Relaxed structures from a DFT study of the gas-phase silylation MoI4 + SiH2Cl2 → Mo(SiHCl2)I3 + HI

They can include metastable forms and fragments. Learned potentials proposed many of the starting structures.

A free molecule (2 Cl, 1 H, 3 I, 1 Mo and 1 Si atoms, triplet), relaxed in ωB97X-D3(BJ):
8
pbc="F F F"
Mo -0.715 -0.925 0.833
Cl 1.817 -0.273 -1.775
Si 0.399 0.67 -0.627
H -0.497 1.385 -1.559
Cl 1.365 2.105 0.481
I 1.412 -1.633 1.994
I -2.183 0.888 1.803
I -1.598 -2.217 -1.15

A free molecule (2 Cl, 1 H, 3 I, 1 Mo and 1 Si atoms, singlet), relaxed in ωB97X-D3(BJ):
8
pbc="F F F"
Mo 0.737 -1.08 0.577
Cl 0.654 1.962 -1.496
Si -0.536 0.788 -0.302
H -1.125 1.681 0.718
Cl -2.092 0.109 -1.461
I -1.267 -1.924 1.854
I 1.332 -2.013 -1.692
I 2.299 0.477 1.801
